First-principles data

Compound & Symmetry & Case & Method & Result \\
\hline
K$_2$LaSbTe$_3$S & Pm & - & PET-OMat-S+D3(BJ) (machine-learned potential) & bulk modulus 28 GPa \\
WCo$_7$ & Fm-3m & (001) plane strained biaxially by +1% & PBEsol+DMFT & largest lasting moment of a d shell in the paramagnet 0.860 μB; largest instantaneous moment of a d shell 1.663 μB; mass enhancement of the quasiparticles 1.858 \\